Simulation summary

Formula; Space group; System; Theory; Compression modulus [GPa]
Al4AsSb3; Pmm2; -; PBEsol; 57
LiHfIrGe; F-43m, #216; -; LDA; 178
Ag2HgGeS4; I-42m, #121; -; LDA; 72
LiFeI4; I-4, #82; -; HSE06; 4
Pd5Sn; R32; -; PET-OMat-S (machine-learned potential); 148
HfSn2S6; R-3, #148; -; vdW-DF; 26
Cs3RbAu2Sb2; Pm, #6; -; MACE-MPA-0 (machine-learned potential); 14
Sn2Se5; C2/m, #12; -; PBEsol; 20
Ga2S2Se; I41md, #109; -; PBEsol; 29
BiGaWO6; P312, #149; -; PET-OMat-S (machine-learned potential); 135
Lu2RuAgC; P4/mmm, #123; -; vdW-DF2; 105
HfNbN2; P-6m2, #187; 1/1 superlattice; PET-OMat-S (machine-learned potential); 288